Calculated properties

1. BaCaHgP2 in P1, ordered, space group P1, 50% unlike pairs: r2SCAN meta-GGA volume 27.4 Å³ per atom
2. GeSnC in I-4m2: HLE17 density of states within about 0.2 eV of the Fermi level 0.286 states/eV per atom
3. Ba2SnO2Se2 in P21/m: DFT (PBEsol) median energy of the optical transitions 5.336 eV
4. wolframite indium orthotantalate in P2/c, biaxially strained by -2% in the (010) plane: r2SCAN meta-GGA mean electron effective mass 1.05 electron masses
5. YPt2Ge2 in P4/nmm, on the lattice of UPt2Ge2: LDA+SOC density of states within about 0.2 eV of the Fermi level 0.526 states/eV per atom
6. Ca3Bi2 (tricalcium dibismuthide) in R-3c, keeping the Sr3Bi2 lattice: DFT (PBEsol) hole mass (harmonic mean over directions) 0.180 m_e
7. LiSr2AgO4 in P4/mmm: DFT (PBEsol) bulk modulus 95 GPa
8. VTaFe4 in F-43m: SevenNet-0 (machine-learned potential) formation energy -0.20 eV per atom
9. HfSi3C4 in Amm2: MACE-MPA-0 (machine-learned potential) shear modulus (Hill average) 48.37 GPa, Young's modulus (Hill average) 132.9 GPa, Poisson's ratio (Hill average) 0.374, longitudinal speed of sound in a polycrystal 6.678 km/s, transverse speed of sound in a polycrystal 2.996 km/s, elastic Debye temperature 439.8 K
10. TiNbMo2O6 in R3: r2SCAN-L net magnetic moment 0.30 μB per atom
11. MnPdPtO6 in P-31c, spins ferromagnetic: SCAN+rVV10 volume 11.0 Å³ per atom
12. Ti2Rh in I4/mmm: WC density of states within about 0.2 eV of the Fermi level 0.495 states/eV per atom, mean Fermi velocity 3.960 10⁵ m/s
13. Ta2Sn3Te10 in P-3m1: HSE06+D3(BJ) (remark: doubtful: it includes the strain energy of another functional's geometry) formation energy -0.16 eV per atom
14. Sr2CoZnO2Se2 in P3m1: MACE-MPA-0 (machine-learned potential) shear modulus (Hill average) 25.94 GPa, Young's modulus (Hill average) 66.93 GPa, elastic constant C11 90.30 GPa, elastic constant C12 42.51 GPa, elastic constant C13 34.29 GPa, elastic constant C33 78.73 GPa
15. Chevrel-phase Mo6AgSe8: r2SCAN meta-GGA lattice constant a 9.807 Å, lattice constant c 11.34 Å, density 6.935 g/cm³, mean distance to the nearest neighbour 2.543 Å [experimental value: a = 9.65, c = 11.3 Å (rhombohedral, hexagonal axes)]
16. Mg3ZnO4 in Cmmm, keeping the Mg3MnO4 lattice: DFT-LDA calculated band gap 3.17 eV
17. Ni2CoAl3 in P3m1: r2SCAN+rVV10 volume 12.5 Å³ per atom
18. MoAu5 in P-62m: HISS (remark: without LO-TO splitting) highest zone-center phonon frequency 175 cm⁻¹
19. Mo2SSe3 in P3m1, biaxially strained by -1.5% in the (0001) plane: GFN1-xTB (tight binding) (remark: doubtful: it relaxed to a cell whose proportions differ from the given one's by over 8%) energy relative to the unstrained cell 4.640 meV/atom, mean in-plane stress, positive in tension -2.560 GPa
20. Sc4Al2O in I4/mmm: r2SCAN meta-GGA formation energy -1.16 eV per atom
21. NaAg2AlF6 in Fm-3m: MS-B86bl (remark: doubtful) hole mass (harmonic mean over directions) 3.552 m_e
22. HfAuB4 in P6/mmm: DFT (PBEsol) density of states within about 0.2 eV of the Fermi level 0.324 states/eV per atom
23. ScPtCu2 in P4/mmm: r2SCAN meta-GGA volume 14.6 Å³ per atom
24. C5H5NS3 in P-1: r2SCAN+D3(BJ) volume 12.3 Å³ per atom
25. Cr2B in I4/mcm, +1% biaxial strain in the (001) plane: WC density of states within about 0.2 eV of the Fermi level 0.921 states/eV per atom
26. GaAl3N2P2 in P3m1, -0.75% biaxial strain in the (11-20) plane: MACE-MPA-0 (machine-learned potential) energy relative to the unstrained cell 1.006 meV/atom, mean in-plane stress, positive in tension -1.386 GPa
27. CeZnIn in P63/mmc, biaxially strained by +0.75% in the (11-20) plane: DFT (PBEsol) (remark: doubtful) net magnetic moment 0.27 μB per atom
28. BaSrZrMnO6 in F-43m, ↑↑ spin arrangement: HISS net magnetic moment 0.30 μB per atom
29. WMoRuCo5 in Amm2: HISS density of states within about 0.4 eV of the Fermi level 0.382 states/eV per atom
30. ScBiTe3 in P-1: SevenNet-l3i5 (machine-learned potential) formation energy -0.71 eV per atom
31. Pt3Cu4Sn in C2/m: HSE12s density of states within about 0.2 eV of the Fermi level 0.220 states/eV per atom
32. Ba2SbVN4 in P4mm: rev-vdW-DF2 formation energy -0.56 eV per atom